First-principles data

| formula | case | functional | remark | result |
|---|---|---|---|---|
| OH adsorbed on hydroxylated wurtzite ZnO(0001), with 5.6 bridging OH per nm² | coverage 0.92 per nm², intact | rev-vdW-DF2//r²SCAN+rVV10 | not checked against measurements; a self-trapped state could be lower; the gap nearly closes, so it's sensitive to the cell and method; the slab has an unscreened polarization field; a bond of the surface opens | adsorption energy, defined as E(adsorbate/surface) − E(surface) − E(free adsorbate) -1.94 eV |
| gas-phase dissociative electron attachment e⁻ + SbH(tBu)2 → Sb(tBu)2⁻ + H | - | r²SCAN-D4//ωB97X-D3(BJ) | not checked against measurements | reaction threshold energy from thermochemistry at 0 K 1.67 eV |
| a shorted capacitor of polar (Pca21) Hf0.5Zr0.5O2 (001) between RuAl(110) electrodes | 8 cation planes thick, ordered alloy, CsCl-type RuAl strained to fit the film, abrupt single-domain model, polarization counted from cubic fluorite, with 1/2 O added and 1/2 H added for each outermost cation at its top interface, polarized away from the top interface, planes counted from the interface that the polarization points away from | r²SCAN+rVV10 | not checked against measurements | average cation Bader charge in cation layer 1 2.61 e; average cation Bader charge in cation layer 2 2.67 e; average cation Bader charge in cation layer 3 2.67 e; average cation Bader charge in cation layer 4 2.67 e; average cation Bader charge in cation layer 5 2.67 e; average cation Bader charge in cation layer 6 2.67 e |
| reaction Ru(C6H6)(chd)(g) + 3/2 HCHO(g) → Ru(s) + C6H6(g) + 3 C2H2(g) + 3/2 CO(g) + 5/2 H2(g) | chd: 1,3-cyclohexadiene | optB88-vdW//rev-vdW-DF2 | this method missed its lab check, putting depositions too far uphill | electronic energy change of the reaction, ΔE 6.39 eV; ΔG at 200 °C with each gas at 1 bar 1.69 eV; ΔG at 300 °C with each gas at 1 bar 0.87 eV; ΔG at 400 °C with each gas at 1 bar 0.04 eV |
| A-type lanthanum oxide | Sr<sub>La</sub>-Si<sub>La</sub> pair, defect charge 0, near-Cs geometry, strictly C1 | RPBE at r²SCAN's lattice | - | mean Si–O distance (defect Si to 4 O neighbours) 1.669 Å |
| zinc blende GaN co-doped with 12.5% Li and 25% Si on the cation sites | unstressed, disorder represented by a single Ga<sub>30</sub>Si<sub>12</sub>Li<sub>6</sub>N<sub>48</sub> quasirandom cell | HSE06 on r²SCAN+rVV10 geometries | not checked against measurements | valence-band maximum relative to that of the wurtzite phase, aligned at the anions 0.46 eV; CBM relative to wurtzite CBM (aligned at the anions) -0.05 eV |
| amorphous indium-gallium oxide (1:5 In:Ga) | O atom (bonded to 1 In and 2 Ga at 1.89 to 2.10 Å), defect-free, melt-quenched sample 4 | HSE06 on r²SCAN geometries | such values missed their lab check; a learned potential made the glass | ¹⁷O C_Q 6.39 MHz |
| third transition state (TS3) in the mechanism by which H₃PO₄ breaks the Al–N bond of AlCl₂(H₂O)-NH₂ (a cluster representing AlN) in water | 3 further explicit waters, etchant at 1 mol/L, a path on which the metal first binds the new group; at this point: Al-N breaks and H transfer | B3LYP-D4/C-PCM | - | d(Al–N) for the bond to the leaving group 2.855 Å; unsigned wavenumber of the imaginary mode 186 cm-1 |
| the gas-phase ligand exchange MoO2Cl2 + SiF4 → MoO2ClF + SiClF3 | - | CCSD(T)//ωB97X-D3(BJ) | not checked against measurements; its basis overbinds saddles with such heavy atoms, so the barrier is probably too low | ΔH‡ (298 K, singlet path, vs. separated reactants) 109.1 kJ/mol |
| prereaction complex for the ligand exchange RhHF<sub>5</sub>(g) + AlH<sub>3</sub>(g) → RhH<sub>2</sub>F<sub>4</sub>(g) + AlH<sub>2</sub>F(g) | spin multiplicity 4 | PW6B95-D3(BJ)//ωB97X-D3(BJ) | not checked against measurements; a species has a lower, rearranged form | H − H(separated reactants) at 298 K -394.5 kJ/mol |
| a Si dangling bond (backed by two O and one Si) with Al in place of the Si near the interface of SiO2 on Si(001) (model 2) | 0.9 Å into the amorphous SiO2 from interface 1 | TASK | one site in one model; one charge is only metastable; the defect moves or rebonds away from this site; the carrier is trapped on other atoms nearby; the same calculation in HSE06 missed its lab check | ε(-1/-2) − E<sub>VBM</sub>, Si 1.25 eV |
| aminated monoclinic HfO2(001), with 3.8 bridging NH2 and 3.8 bridging OH per nm² | band of the antisymmetric N-H stretch of NH2 bonded to two Hf (one mode per cell) at the reacting site before the step N-H* + SiMe3(NMe2) → N-SiMe3* + HNMe2, 1.1 nm² cell | r²SCAN+rVV10 | such values missed their lab check in r2SCAN+rVV10 | wave number (harmonic) 3556 cm-1; Morse-corrected vibrational frequency 3399 cm-1; ν̃_harm with H replaced by ²H 2617 cm-1 |